DFT results

Formula	Method	Remark	Energy of the substitutional Co above the most stable state of Co there [eV]	Energy of the pair of substitutional Co and a vacancy on Ru sites above the most stable state of Co there [eV]	Energy of the Co interstitial or interstitialcy above the most stable state of Co there [eV]
Co diffusion along the (10-13)[1-210] symmetric tilt grain boundary in hcp Ru	r2SCAN meta-GGA	this method missed its lab check	0.00	1.96	2.43